Computed values

vacuum-separated Hf0.5Zr0.5O2 (112) slab containing 8 cation planes and constructed from the tetragonal structure (space group P42/nmc), indices for lattice parameters 3.6, 3.6 and 5.2 Å, cation planes alternately Hf and Zr, ε_biaxial = -1.5%, pristine surfaces by r2SCAN+rVV10 (remark: the same calculation in HSE06 missed its lab check; the k-mesh can miss a band edge) → ionisation energy (from the bulk band edge, face with the higher vacuum level) 7.25 eV, ionisation energy (from the bulk band edge, face with the lower vacuum level) 7.20 eV
polar o-phase (Pca21) HfO2 (001) film with 12 layers of metal ions and vacuum on both sides, spontaneous polarization along c, positive termination gains 1 F⁻ and negative termination has 1 O swapped for F, both per 26 Å² by one-shot HSE06 on r2SCAN+rVV10 orbitals and geometries (remark: not checked against measurements; the k-mesh can miss a band edge) → ionisation energy (polarization's positive face) 7.65 eV, ionisation energy (polarization's negative face) 8.03 eV, electron affinity (polarization's positive face) 2.37 eV, electron affinity (polarization's negative face) 2.75 eV, computed band gap (counting any surface states) 5.28 eV